Computed values

Crystal  Space group  Case  Method  Remark  Result
an O vacancy holding one H in amorphous Sn-Zn oxide (Sn:Zn = 2:1)  -  mean over sites, Fermi level at the conduction band minimum, against ½O2 and ½H2  HISS  a learned potential made the glass; not checked against measurements  formation energy of the defect in the +1 charge state 3.28 eV
the gas-phase protolysis MoO2Br2 + PH3 → MoO2(PH2)Br + HBr  -  -  r2SCAN-D4//ωB97X-D3(BJ)  the same calculation in ωB97M-V missed its lab check on transition metals' reaction enthalpies  reaction enthalpy ΔH_r (298 K) 86.8 kJ mol⁻¹
4H-SiC  P63mc  vacancy of Si next to interstitial H, in its lowest form at each charge  DFT-HSE06  the spin is unsure; its two charges lie on unlike sites or axes; not checked against measurements  CTL (-1/-2) referenced to the valence band edge, cell volume changed hydrostatically by -1.5% 2.317 eV; CTL (-1/-2) referenced to the valence band edge, cell volume changed hydrostatically by +1.5% 2.274 eV; Fermi level above E_V at which the stable charge state changes between -1 and -2, with -2% biaxial strain in the (001) plane 2.302 eV; Fermi level above E_V at which the stable charge state changes between -1 and -2, with +2% biaxial strain in the (001) plane 2.121 eV; (-1/-2) charge transition level above the VBM at -1% strain under uniaxial stress along [100], most favorable defect orientation 2.225 eV; (-1/-2) charge transition level above the VBM at +1% strain under uniaxial stress along [100], most favorable defect orientation 2.230 eV
Rh in place of one Ti atom 0.2 Å below the Si/Ti-terminated Ti5Si3(0001) surface  -  -  rev-vdW-DF2  this method missed its lab check on pure metals  E_sub (Rh replacing Ti, solid Rh and Ti as references) -0.59 eV; solute segregation energy (zero at the corresponding site 5.1 Å deep, negative where this site is more stable) -0.98 eV
diamond cubic Si  Fd-3m  Pt-H pair (Pt_Si–H_i), in its lowest form at each charge  DD-r2SCAN  -  P_min (q = 0), lowest principal value of the elastic dipole tensor P_ij (P > 0 for expansion) -5.8 eV; P_2 (q = 0), elastic dipole tensor eigenvalue with P_1 ≤ P_2 ≤ P_3 (positive for expansion) 3.6 eV; P_1 in the 0 charge state (elastic dipole principal values ordered P_1 ≥ P_2 ≥ P_3, positive for dilatation of the crystal) 4.5 eV
CoSi2  Fm-3m  fluorite-type structure, in shear on (111) along [11-2], other stresses relaxed  DFT-r2SCAN  -  E_strain at shear strain γ = 1.4% 0.5 meV atom⁻¹; E_strain at shear strain γ = 3.5% 3.1 meV atom⁻¹; E_strain at shear strain γ = 7% 13.2 meV atom⁻¹; E_strain at shear strain γ = 10.5% 31.3 meV atom⁻¹; E_strain at shear strain γ = 14% 57.9 meV atom⁻¹; E_strain at shear strain γ = 17.5% 93.3 meV atom⁻¹
gaseous Mn2(CO)10  -  name: dimanganese decacarbonyl  binary-encounter-Bethe (BEB) theory on G0W0 levels//ωB97X-D3(BJ)  not checked against measurements  total electron-impact ionization cross section at the peak 37.4 Å²; E(σ_max) for electron-impact ionization 96 eV
pristine Ru(10-10)  -  recoil ejection of Ru from the surface, kick 25° from the outward normal at a random open azimuth to the Ru atom, which has 8 Ru-Ru bonds to the surface and is outermost, 0.92 nm² cell at 0 K  RPBE on r2SCAN geometries  the same calculation in r2SCAN missed its lab check on differences between elements' cohesive energies  single-point removal energy of neutral Ru with no geometry optimization 7.13 eV
beta-Ga2O3  C2/m  F on O's site next to Li on Ga's site, charge 0, spin 1/2, on the Ga site with 4 O at a mean 1.84 Å and the O site with 3 Ga at a mean 1.91 Å, about C1 symmetry, nucleus: F with 1 Li at 1.93 Å and 2 Ga at 2.02 to 2.03 Å, part of the defect, 3.01 Å from the atom with the most spin  DFT-HSE06  in a test radical the isotropic part was over 25% off the all-electron value  isotropic ¹⁹F hyperfine coupling constant -1.13 MHz; anisotropic hf coupling A_aniso of ¹⁹F (A∥ = A_iso + 2A_aniso) 4.66 MHz
H out-diffusion at Al-terminated Al3Ti(110)  -  the most weakly bound atom of an adsorbed layer of 10.0 H atoms/nm² (7 per cell), with the others left on the surface, from its most stable site up to 2.15 Å deep to that on the surface  r2SCAN+rVV10 on rescaled rev-vdW-DF2 geometries  not checked against measurements  overall activation energy (no ZPE) 0.13 eV
bare C54-phase TiSi2(001)  -  O atom (bonded to C, and to Ti of the surface) of intact adsorbed Mo(CO)6, coverage 0.64 per nm²  RPBE ΔSCF on r2SCAN+rVV10 geometries  its lab check passed, but had no case like this; the thin slab distorts; the surface is metastable, as it has a lower form; at best metastable, as a reacted form is lower  binding energy of the O 1s photoemission line (zero at the Fermi level, calibrated using one measured line) 532.29 eV
an α-In2Se3-type monolayer of AlGaTe3 (Te-Al-Te-Ga-Te from the bottom)  -  the polar form is the one with its fourfold metal below, in the reversed form with its fourfold metal above, on the polar form's lattice  HSE06 on r2SCAN+rVV10 geometries  not checked against measurements; the polar form is unstable  calculated band gap 1.29 eV
gas-phase reaction (CH3C5H4)Rh(C6H8) + CH3SH → Rh(CH3S)(C6H8) + CH3C5H5  -  MeCpH: 1-methylcyclopentadiene, chd: 1,3-cyclohexadiene  PBE0-D3(BJ)//ωB97X-D3(BJ)  the same calculation in ωB97M-V missed its lab check on activation energies; the saddle lies below the separated products; part of the path wasn't followed, so the barrier may be higher  298 K activation enthalpy for the singlet channel measured from the separated-reactant asymptote 64.5 kJ mol⁻¹
freestanding (001)-oriented ZrO2 thin film 6 cation layers thick, cut from the ferroelectric orthorhombic Pca2_1 phase  -  polar axis c, 1×2 cell, with 2 × (OH⁻ added on the positive face and H⁺ added on the negative face), doped with 2 Y for Zr and 1 O vacancy per 53 Å² cell, dopants in the outermost cation layer at the polarization's negative face  PBEsol on r2SCAN+rVV10 geometries  the same calculation in r2SCAN+rVV10 missed its lab check; includes a lasting rearrangement of the host; the doped film is only metastable with the dopants in the middle; includes a rearrangement of a face with the dopants in the middle  dopant segregation energy E_seg referenced to the film's middle layers (negative when segregation is favoured) -0.194 eV per Y
Ti2N  P42/mnm  Cd on Ti's site, rich limits set by the pure elements or spontaneous vacancies, ignoring other compounds  RPBE on r2SCAN geometries  not checked against measurements  Cd impurity formation energy in the Ti-rich limit, referenced to bulk Cd 4.02 eV; Cd impurity formation energy in the N-rich limit, referenced to bulk Cd 2.24 eV
clean Cu2O(111)  -  Cl atom (bonded to 2 Cu of the surface; one of 2 alike) of reacted Si2Cl6 (split into Cl4Si2 (on Cu and O) and 2 × Cl (on Cu)), coverage 0.81 per nm²  HSE06 ΔSCF on r2SCAN+rVV10 geometries  not checked against measurements; another termination may be more stable; the surface is metastable, as it has a lower form; other products may be lower  Cl 2p3/2 binding energy shift relative to Cl bonded to Si in gas-phase Si2Cl6 -3.57 eV
m-HfO2  -  N-Zr pair (N_O–Zr_Hf), charge 0, spin 1/2, on the O site with 3 Hf at a mean 2.08 Å, about C1 symmetry, nucleus: O with 1 Zr at 2.04 Å and 2 Hf at 2.05 to 2.15 Å, 2.79 Å from the atom with the most spin  DD-PBE0 on HSE06 geometries  this charge is never the stable one  isotropic ¹⁷O HFCC -11.2 MHz; uniaxial hyperfine constant b of the oxygen-17 nucleus (A∥ = a + 2b) -5.58 MHz; integrated spin magnetization in the atom's Voronoi volume 0.033 electrons
gas-phase dissociative electron attachment e⁻ + Ge(MeCp)2 → Ge(MeCp)⁻ (rearranged) + MeCp  -  -  ωB97M-V//ωB97X-D3(BJ)  not checked against measurements  thermodynamic threshold energy at 0 K 2.17 eV
Co substituting for Ti at the coincidence interface of C54 TiSi2(001) with Ti-terminated TiN(111)  -  one solute atom per 1.38 nm², matched at 7:19 surface cells, rotated by 4.2°, TiN strained by -3.1% and -3.6%, with a the shortest axis and c the longest  DFT-r2SCAN  not checked against measurements; an idealized interface, with no sites tried inside the TiN; the host has moments that may be an artifact; the interface was relaxed in a higher electronic state; the fracture surfaces are metastable; the conductor would break within itself first  free-surface segregation energy E_seg^FS (solute on the TiN fracture surface, referenced to a substitutional site in bulk TiSi2, negative if bound) -0.09 eV
substitutional F at the O site in amorphous InGaZnO4 quenched at 3 K/ps  -  at an O site originally bonded to Zn at 2.02 Å, In at 2.07 Å, Zn at 2.10 Å, In at 2.12 Å  HISS  a learned potential made the glass; not checked against measurements; one site in one model; includes a lasting rearrangement of the glass  Fermi level, counted upwards from the conduction band minimum, at which the ion takes two electrons and parts into a neutral O vacancy and a distant ion (charge +1) 0.40 eV
gas-phase oxidative-addition pathway from IrCl3 + N2H4 to Ir(NH2)2Cl3  -  -  ωB97M-V//ωB97X-D3(BJ)  this method missed its lab check on activation energies; DFT didn't confirm the whole path; part of the path wasn't followed, so the barrier may be higher; strong spin-orbit coupling is left out  singlet TS enthalpy at 298 K with respect to the isolated reactants (step 2 of 2) -156.5 kJ mol⁻¹
the reaction CH3CHCH2* → CH3CHCH* + H* on Sc/Si-terminated ScSi(010) (axes c < a < b)  -  -  rev-vdW-DF2  -  length of the breaking C-H bond in the transition state 1.86 Å; modulus of the imaginary harmonic frequency of the transition structure on a rigid slab 698 cm^-1; net Bader charge of the adsorbate at the transition state -1.17 e; ΔE_ZPE‡ for the forward reaction -0.15 eV
amorphous phase of In-Ga-Zn-O with 1:1:4 cation stoichiometry  -  O atom (bonded to 1 In, 1 Ga and 2 Zn; 3.05 Å from the defect) at an O vacancy holding two H (charge +2; as one H on metal and a hydroxyl; the missing O was bonded to 2 In and 2 Zn; nearest metals In at 1.9 Å, Zn at 2.1 Å, Zn at 2.2 Å, Ga at 3.1 Å and In at 3.2 Å)  DFT-r2SCAN  such values missed their lab check; a learned potential made the glass  oxygen-17 quadrupolar coupling C_Q 3.23 MHz; asymmetry parameter η of the electric field gradient tensor 0.25
Ir  Fm-3m  suspended (110)-oriented film, 3.95 nm in thickness,, 29 atomic layers, 300 K, current along [001]  PBEsol + non-self-consistent spin-orbit coupling on rescaled r2SCAN geometries  not checked against measurements; a lower magnetic state may have been missed  ballistic conductance per unit width for a Fermi level shift of -0.2 eV 51.9 G₀/nm; ballistic conductance per unit width for a Fermi level shift of -0.1 eV 53.7 G₀/nm; ballistic conductance per unit width for a Fermi level shift of +0.1 eV 57.0 G₀/nm; ballistic conductance per unit width for a Fermi level shift of +0.2 eV 58.0 G₀/nm